DFT results

low quartz (SiO2), Sc-for-Si substitution, charge +1, spin 1, about C1 symmetry, nucleus: O with 1 Si at 1.66 Å, with the most spin by r2SCAN on HSE06 geometries (remark: a lower, rearranged state exists; in a test radical the isotropic part was over 25% off the all-electron value) -> isotropic ¹⁷O hyperfine coupling a -53.5 MHz, axial ¹⁷O hyperfine coupling b (A∥ = a + 2b) -64.3 MHz